Calculated properties

1. monoclinic HfO₂ (P2₁/c, no. 14), (S_O–Hᵢ) defect complex, charge +1, on the O site with 3 Hf at 2.04 to 2.14 Å, atom: Hf with 6 O at 2.04 to 2.27 Å and 1 S at 2.57 Å, 2.6 Å from the defect: HSE06 ΔSCF on r2SCAN geometries (remark: such values missed their lab check, which had only other elements; the frozen core may make Hf's shifts 10 to 20% too large) Hf 4f binding energy shift with respect to the pristine bulk 0.17 eV
2. model 2 of the amorphous HfO₂/amorphous SiO₂ heterostructure, Hf atom (bonded to 6 O at 2.00 to 2.47 Å; 3.4 Å into the amorphous HfO2 from the interface) in a stack: PBEsol ΔSCF on HSE06 geometries (remark: atoms' shifts narrowly missed their lab check; one small model of the interface; the frozen core made Hf's shifts 21% too large in test molecules) Hf 4f binding energy shift relative to the average inside the amorphous HfO₂ 0.45 eV, initial-state contribution to the Hf 4f core-level shift relative to the mean line inside the amorphous HfO₂ 0.42 eV, ΔBE(Hf 4f) from final-state screening (vs. a-HfO₂ interior average) 0.03 eV
3. HfZrO4 (Pc), Al on Zr's site next to a vacancy of O, polar orthorhombic phase, Hf and Zr in alternate (001) planes, charge +1, on the O site with 2 Zr at 2.04 to 2.16 Å and 1 Hf at 2.13 Å, atom: Hf with 6 O at 2.01 to 2.15 Å, 2.3 Å from the defect: r2SCAN ΔSCF (remark: such values missed their lab check, which had only other elements; the frozen core may make Hf's shifts 10 to 20% too large) Hf 4f binding energy shift with respect to the pristine bulk 0.25 eV, initial-state contribution to the Hf 4f core-level shift relative to the perfect crystal 0.24 eV, final-state relaxation contribution to the Hf 4f BE shift from the perfect-lattice value 0.01 eV